Simulation summary

AuAgS2 [No. 14]
functional: rev-vdW-DF2
remark: doubtful: it includes the strain energy of another functional's geometry
E_form: -0.12 eV/atom

cubic Laves phase Co2Nb, bismuth atom occupying a niobium lattice site, 1 in 8
functional: DFT (r2SCAN)
lattice constant a: 6.713 Å
average bond length at the dopant site (16 nearest neighbors): 2.881 Å
per-atom volume change ΔV/V0: 1.729 %

Zn11Eu [No. 141]
functional: DFT (PBEsol)
lattice constant a: 10.44 Å
c-axis lattice parameter: 6.731 Å

BaSr3Sb2O [I4mm], (100) surface, 9.9 Å film
functional: DFT (r2SCAN)
surface energy per unit area: 0.74 J m-2

ZnCaSrP2 [No. 36]
functional: MACE-MPA-0+D3(BJ) (machine-learned potential)
E_form: -1.02 eV/atom

Sc4BBi2 [No. 139]
functional: DFT (r2SCAN)
lattice constant a: 4.606 Å
c-axis lattice parameter: 15.10 Å

VMo3Se7Te [No. 8]
functional: r2SCAN+D3(BJ)-ATM
atomic volume: 21.1 A^3/atom

Pd8PtFeMn2 [No. 8]
functional: DFT (r2SCAN)
mass density: 11.43 g/cc
mean nearest-neighbour distance: 2.725 Å
lattice constant a: 9.529 Å
cell parameter along the b axis: 5.492 Å
c-axis lattice parameter: 6.733 Å
β (conventional cell): 90.19 degrees